DFT results

Compound, Space group, System, Functional, Remark, Result
gas-phase dissociation CoF(iPr-amd)⁻ → Co(iPr-amd)⁻ + F, -, "iPr-amd: N,N'-diisopropylacetamidinato", ωB97M-V//ωB97X-D3(BJ), not checked against measurements; a ground state's spin is unsure, D(0 K) 5.96 eV
hydrogen interstitial near the heterointerface of an amorphous HfO2 film on amorphous In2O3, -, "z = 0.9 Å into a-In2O3 (z = 0 at interface 1), nearest bonded atoms 1 O at q = +1 and 2 In at q = -1", HSE, one site in one model, "integrated spin density in charge state +1 0.00 Bohr magnetons; H–O bond length, the shortest bond of the H atom, in charge state +1 0.970 Å; atomic charge of H in the intrinsic atomic orbital basis, charge state +1 0.39 e"
unsupported (100) nanosheet comprising 6 cationic layers of antipolar Pbca-HfO2, -, "hkl in the 10.0 × 5.2 × 5.0 Å cell setting, 1 NH3/26 Å² adsorbed on each face", r2SCAN+rVV10, not checked against measurements; the bare film is only metastable; sensitive to the arrangement of H, "ionisation energy minus that of the adsorbate-free film (taken from the bulk valence band edge, mean of both sides) -2.15 eV"
B-O bond-breaking step in the etching of borosilicate glass by aqueous F⁻ (cluster model B(OH)2-OSi(OH)3), -, "2 extra explicit H2O, [etchant] = 1 M, associative pathway", PBE0-D3(BJ)/SMD//B3LYP-D4, this method missed its lab check; the change with temperature is unreliable, base-10 logarithm of the per-bond Eyring rate in s⁻¹ at 80 °C and an etchant concentration of 1 mol L⁻¹ 1.8
a shorted capacitor of tetragonal (P4mm) KNbO3 (001) between Ir-ended IrAl(001) electrodes, -, "16 cation planes thick, ending in NbO2 below and KO above, CsCl-type IrAl strained to fit the film, abrupt single-domain model, polarized toward the top interface", r2SCAN+rVV10, not checked against measurements; the electrode is strained by up to 6.1%, mid-film ε_⊥ (vs. bulk clamped to the film's in-plane lattice) -0.4 %
dissociation of SiCl4* into SiCl3* and Cl* on the Si-terminated (112) surface of tetragonal WSi2 precovered with 8.0 Cl atoms/nm², -, supercell area of 1.24 nm², harmonic transition-state theory on rev-vdW-DF2, "this method missed its lab check on clean surfaces' barriers; the surface itself rearranges; the layer has a lower arrangement that the search missed; the barrier may be too high, as the path starts above the reactants' lowest state; the layer rearranges into a higher form than its reference, and a lower one may exist; may include a further rebuilding of the surface; may be too fast, as any rise to the separated fragments isn't counted", log10(k_f/s⁻¹) at 200 °C -19.4; log10(k_f/s⁻¹) at 300 °C -14.0; log10(k_f/s⁻¹) at 400 °C -10.2
cubic Y2O3, Ia-3, "Ca–Zr complex (CaY–ZrY), charge -1, spin 1/2, on the Y site with 6 O at a mean 2.28 Å and the Y site with 6 O at a mean 2.28 Å, about C1 symmetry, nucleus: Y with 6 O at 2.24 to 2.37 Å, 3.81 Å from the atom with the most spin", HSE, "hardly checked against measurements for such a metal; the orbital term is left out, and may be large; the isotropic part lacks core polarization", isotropic part of the ⁸⁹Y hyperfine tensor -12.1 MHz; anisotropic ⁸⁹Y hyperfine parameter b (A∥ = a + 2b) -2.31 MHz
(CH3)2NNH2(ads) on Ir(111) with an initial acetylacetonate coverage of 3.1 per nm², -, "1.61 nm² cell, acac: acetylacetonate", rev-vdW-DF2, this method missed its lab check on clean surfaces; the layer has a lower arrangement that the search missed; the search may have missed a lower arrangement of the layer, adsorption energy E_ads (negative = bound) -0.44 eV
TaN, P-6m2, interstitial Fe (Fe_i), optB86b-vdW on r2SCAN geometries, not checked against measurements, solution energy of Fe relative to bulk Fe 6.74 eV
BiSbTe3, P2/m, "substitutional Fe on the Bi site (FeBi), chemically ordered alloy", DD-RSH-CAM, a further charge may be stable; this method missed its lab check, highest stable charge state 0.00 e; lowest stable defect charge state -1 e
reaction Ru(PhEt)(chd)* → Ru(PhEt)* + chd* on Ru(0001) precovered with 7.5 O per nm², -, "1.59 nm² cell, PhEt: ethylbenzene, chd: 1,3-cyclohexadiene", rev-vdW-DF2, "this method missed its lab check on clean surfaces' barriers; the path may rise further; only an estimate, as no saddle converged", activation energy from the adsorbed reactant 1.28 eV
dimer-reconstructed diamond(100)-(2×1) capped with one H per dimer atom, -, "etch step (*C)CH3 → *CH + CH2(g) (CH2 leaving; once the site has reacted with 2 H2), cell area 1.01 nm²", r2SCAN+rVV10, "its k-points omit Γ, so the gap may be too wide", "energy of the highest occupied state of the initial slab, referenced to vacuum -4.52 eV; lowest unoccupied level of the slab relative to the vacuum level before reaction -0.30 eV"
hydroxylated (0001) face of La2O3 in the hexagonal phase with an areal density of 10.0 OH per nm², -, "band of the O-H stretch of hydrogen-bonded OH bonded to Hf and two La (one mode per cell) at the reacting site after the step O-HfCl3* + H2O → O-HfCl2(OH)* + HCl (earlier: HfCl4 binds at O-H and loses Cl as HCl), 1.2 nm² surface cell", r2SCAN+rVV10, such values missed their lab check in r2SCAN+rVV10; one of several forms of this termination; the product may have lower forms; rough for a hydrogen-bonded group, 0→1 transition wavenumber (Morse oscillator estimate) 3358 cm-1
Hf0.5Zr0.5O2 (polar orthorhombic Pca2₁) doped with Ho on 18.8% of the cation sublattice and charge-balanced by vacancies on 4.69% of O sites, -, "mechanically free, single Hf13Zr13Ho6O61 SQS, monodomain, long axis as 1, polarization as 3, sign of P taken from the fluorite reference", DFT-LDA, not checked against measurements; the polar phase is strongly distorted; a more distorted form of the stress-free polar phase is lower, elastic stiffness constant C11 299 GPa; elastic stiffness constant C22 401 GPa; elastic stiffness constant C33 379 GPa; elastic stiffness constant C23 139 GPa; elastic stiffness constant C13 105 GPa; elastic stiffness constant C12 130 GPa
Ge(111) terminated with one H per outermost Ge atom, -, "etch step (*Ge)SiCl3 + H(g) → *Ge• + SiHCl3(g) (H• breaking the last Si-Ge back bond, from the Si side), 1.25 nm² supercell", HSE06-D3(BJ)//r2SCAN+rVV10 with a ωB97M-V cluster correction, r2SCAN+rVV10 missed its lab check on barriers; no saddle was found; semilocal DFT tends to lower or remove radicals' barriers, largest cumulative energy rise from any state to a later one on the reaction and desorption pathway 0.43 eV
hydroxylated α-Al2O3(0001) termination with 15.3 μ-OH/nm², -, "Cl atom (in Cl2Si; bonded to Si; accepting an H bond from O; Cl-Si 2.19 Å) of the adsorbed product of the step O-H* + O-SiCl3* → (O)2SiCl2* + HCl (earlier: SiCl4 binds at O-H and loses Cl as HCl), at a coverage of 0.73/nm²", HSE06 ΔSCF on r2SCAN+rVV10 geometries, "its lab check passed, but had no case like this; the product may have lower forms", BE(Cl 2p3/2) relative to E_vac of the surface prior to adsorption (single-line experimental calibration) 203.37 eV
amorphous LaAlO3, -, "reaction Al-O + NH3 → Al-NH2 + H-O of one molecule with one Al-O bond, at one 1.76 Å bond picked as typical, with the attacked Al bonded to 4 O, and the leaving O to 2 Al and 1 La at angles of 120° and 134° to the bond", PBE0-D3(BJ) on r2SCAN+rVV10 geometries, a learned potential made the glass; the attacked bond doesn't fully break, theoretical transition-state band gap at Γ 5.86 eV; theoretical E_g(Γ) of the product cell 5.82 eV
amorphous In-Ga-Zn oxide (In:Ga:Zn = 10:1:1), -, "In atom (bonded to 5 O; 3.43 Å from the defect) at an O vacancy holding two H (charge +2; as one H on metal and a hydroxyl; the missing O was bonded to 3 In and 1 Ga; nearest metals Ga at 1.8 Å, In at 2.2 Å, In at 2.5 Å, In at 2.8 Å and In at 3.6 Å)", HSE06 on r2SCAN geometries, "such values missed their lab check, which had only other elements; a learned potential made the glass; includes a lasting rearrangement of the glass; the sign means little, as η is near 1", ¹¹⁵In quadrupole coupling C_Q (eQV_zz/h) 177 MHz
"a-InGaZnO4 (low density, 5.24 g/cc)", -, "In atom (neighbours O at 2.03, 2.03, 2.13, 2.14 and 2.63 Å; nearest metal In at 3.36 Å; 5.6 Å from the defect) at an O vacancy holding one H (charge 0; as H on metal; the missing O was bonded to 2 Ga and 1 Zn; nearest metals Ga at 1.8 Å, Ga at 1.8 Å, In at 3.0 Å, Zn at 3.1 Å and Zn at 4.0 Å)", r²SCAN, a learned potential made the glass; this form is never the stable one in HSE06, integrated s spin density within the atom's PAW sphere 0.001 electrons; α minus β p-electron population in the atom's PAW sphere 0.000 electrons; net spin of d character in the atom's projector augmented-wave sphere 0.001 electrons
"InSb:Si (F-43m, N_Si = 9.0×10²⁰ cm⁻³, 6.25% of In sites)", -, "neutral dopants in a periodic supercell, lattice constants fixed at the undoped r2SCAN+rVV10 values, without SOC", r²SCAN, not checked against measurements, "folding-corrected band slope dE/dk at the Fermi surface relative to the undoped band's 0.98; unfolded-band spectral weight at k_F 76 %; Si-projected weight of the band at E_F 7.4 %; projection of the pristine host band onto the atom the dopant replaces, at the Fermi surface 3.4 %"
alpha-CaF2, -, substitutional Rh on the Ca site (RhCa), DD-RSH-CAM, -, "zero-phonon energy for hole capture at a centre of charge -1 9.16 eV; relaxation energy E_rel (hole capture, initial charge -1) 2.13 eV; mean phonon energy of the q → q + 1 hole-capture transition with q = -1 41 meV; Huang–Rhys factor (lower bound) for hole capture in the -1 charge state 51.7; classical barrier ΔE_b for non-radiative hole capture in the -1 charge state 5.82 eV; emission maximum assuming radiative hole capture by a center of charge -1 7.04 eV"
gas-phase ligand exchange Zr(N(CH3)2)4 + Zn(C2H5)2 → Zr(N(CH3)2)3(C2H5) + Zn(N(CH3)2)(C2H5), -, -, PW6B95-D3(BJ)//ωB97X-D3(BJ), not checked against measurements, ΔH of reaction at 298 K 69.6 kJ mol⁻¹
bare CoSi2(111) slab whose topmost trilayer is Si–Co–Si, -, "surface Co atom (bonded to 7 Si, and to I of the adsorbate; 0.5 Å below the adsorbate-free surface's top heavy atom; one of 2 alike) beside intact adsorbed TiI4, at a coverage of 0.91/nm²", RPBE ΔSCF on r2SCAN+rVV10 geometries, "its lab check passed, but had no case like this; partly dissociated, with a bond stretched by over 18%; at best metastable, as a reacted form is lower", ΔE_B(Co 2p3/2) relative to the substrate line -0.22 eV
ScAl, Pm-3m, "Pt diffusing by the vacancy mechanism, on the Sc sublattice, in a pair with one Sc vacancy", RPBE on r2SCAN geometries, "the same calculation in r2SCAN missed its lab check; the whole cell distorts, so it may depend on the cell's size; may not be converged with the cell's size; an upper bound", extrinsic diffusion activation energy (fixed vacancy concentration) 0.84 eV